{"formula": "monoclinic zirconium zinc sulfide (Zr4Zn2S)", "sg": "C2/m, no. 12", "xc": "HSE06", "remark": "doubtful: it includes the strain energy of another functional's geometry", "formation enthalpy [eV/atom]": -0.67}
{"formula": "SrSnO3", "sg": "R-3c", "xc": "r2SCAN", "formation enthalpy [eV/atom]": -2.48}
{"formula": "monoclinic ordered In0.625Ga0.375Se0.625S0.375", "sg": "Cm, no. 8", "xc": "r²SCAN+D3(BJ)", "formation enthalpy [eV/atom]": -0.68}
{"formula": "monoclinic Sb2AsTe2", "sg": "C2/m, no. 12", "xc": "rev-vdW-DF2", "formation enthalpy [eV/atom]": -0.04}
{"formula": "rhombohedral lanthanum scandium ruthenium oxide (LaScRu2O6)", "sg": "R3, no. 146", "xc": "OFR2", "remark": "doubtful: it includes the strain energy of another functional's geometry", "formation enthalpy [eV/atom]": -2.17}
{"formula": "monoclinic ordered Mg0.25Zn0.75Se0.5Te0.25S0.25", "sg": "Cm, no. 8", "xc": "rev-vdW-DF2", "remark": "doubtful: it includes the strain energy of another functional's geometry", "formation enthalpy [eV/atom]": -0.77}
{"formula": "orthorhombic intermetallic Y6Ni6AlGa2", "sg": "Immm, no. 71", "xc": "r2SCAN", "formation enthalpy [eV/atom]": -0.57}
{"formula": "ScZr2Zn6", "sg": "P6/mmm", "xc": "HSE06", "remark": "doubtful: it includes the strain energy of another functional's geometry", "formation enthalpy [eV/atom]": -0.32}
{"formula": "monoclinic intermetallic Co5Pt2", "sg": "C2/m, no. 12", "xc": "MACE-MPA-0 (machine-learned potential)", "formation enthalpy [eV/atom]": -0.06}
{"formula": "triclinic ordered CsTiTe1.5Se0.5", "sg": "P1, no. 1", "xc": "PBEsol", "formation enthalpy [eV/atom]": -0.93}
{"formula": "monoclinic magnesium silver chloride (MgAgCl3)", "sg": "P21/m, no. 11", "xc": "r2SCAN", "remark": "doubtful: it includes the strain energy of another functional's geometry", "formation enthalpy [eV/atom]": -1.51}
{"formula": "Y2OBr2", "sg": "C2/m", "xc": "r²SCAN+D3(BJ)", "formation enthalpy [eV/atom]": -2.65}
{"formula": "Ti2Ni3Cu3", "sg": "R32", "xc": "HSE06", "remark": "doubtful: it includes the strain energy of another functional's geometry", "formation enthalpy [eV/atom]": -0.22}
{"formula": "monoclinic tin germanide (SnGe2)", "sg": "C2/m, no. 12", "xc": "PBEsol", "formation enthalpy [eV/atom]": 0.04}
{"formula": "trigonal AgInP2Se6", "sg": "P-31c, no. 163", "case": "2D sheet, 1-layer", "xc": "mBEEF", "remark": "doubtful: it includes the strain energy of another functional's geometry", "formation enthalpy [eV/atom]": -0.24}
{"formula": "tetragonal rubidium sodium tantalum selenide (RbNa2TaSe4)", "sg": "I-42m, no. 121", "xc": "HSE06", "formation enthalpy [eV/atom]": -1.16}
{"formula": "tetragonal Mn2CrCGe", "sg": "I4/mcm, no. 140", "xc": "SevenNet-l3i5 (machine-learned potential)", "formation enthalpy [eV/atom]": -0.13}
{"formula": "tetragonal ZrGeO4 (zirconium germanate)", "sg": "I41/amd, no. 141", "xc": "HSE06", "formation enthalpy [eV/atom]": -2.72}
{"formula": "hexagonal ordered Ba0.5Sr0.5NiO3", "sg": "P-6m2, no. 187", "xc": "PBEsol", "formation enthalpy [eV/atom]": -1.76}
{"formula": "MgCd2S3", "sg": "Cmc21", "xc": "optPBE-vdW", "remark": "doubtful: it includes the strain energy of another functional's geometry", "formation enthalpy [eV/atom]": -1.03}
{"formula": "orthorhombic strontium tin sulfide (SrSnS2)", "sg": "Pmn21, no. 31", "xc": "optB86b-vdW", "remark": "doubtful: it includes the strain energy of another functional's geometry", "formation enthalpy [eV/atom]": -1.46}
{"formula": "orthorhombic potassium yttrium manganese oxide (KY2MnO5)", "sg": "Immm, no. 71", "xc": "HSE06", "formation enthalpy [eV/atom]": -2.83}
{"formula": "monoclinic intermetallic Pd4CuAgSn8", "sg": "C2/m, no. 12", "xc": "PBEsol", "formation enthalpy [eV/atom]": -0.34}
{"formula": "monoclinic zirconium rhenium selenide (ZrReSe4)", "sg": "C2/m, no. 12", "xc": "MACE-MPA-0 (machine-learned potential)", "remark": "doubtful: it includes the strain energy of another functional's geometry", "formation enthalpy [eV/atom]": -0.73}
{"formula": "K2PdSSe", "sg": "Cm", "xc": "PBEsol", "formation enthalpy [eV/atom]": -0.92}
{"formula": "Ti4NiBi2", "sg": "I4/mcm", "xc": "HSE06", "remark": "doubtful: it includes the strain energy of another functional's geometry", "formation enthalpy [eV/atom]": -0.30}
{"formula": "SrPd3CuAg", "sg": "P63/mmc", "xc": "PBEsol", "formation enthalpy [eV/atom]": -0.31}
{"formula": "rhombohedral intermetallic CaMgSc2Zn4", "sg": "R-3m, no. 166", "xc": "HSE06", "remark": "doubtful: it includes the strain energy of another functional's geometry", "formation enthalpy [eV/atom]": -0.22}
{"formula": "tetragonal La2Hf2O5Se2", "sg": "I4/mmm, no. 139", "xc": "r2SCAN", "formation enthalpy [eV/atom]": -3.37}
{"formula": "trigonal Li6SnSi2F18", "sg": "P3, no. 143", "xc": "PBEsol", "formation enthalpy [eV/atom]": -3.02}
{"formula": "tetragonal platinum germanide (Pt8Ge)", "sg": "I4/mmm, no. 139", "xc": "r²SCAN+SOC", "remark": "doubtful: it includes the strain energy of another functional's geometry", "formation enthalpy [eV/atom]": -0.06}
{"formula": "trigonal zirconium titanium selenide (Zr2TiSe6)", "sg": "P-31m, no. 162", "xc": "r²SCAN+D3(BJ)", "formation enthalpy [eV/atom]": -1.47}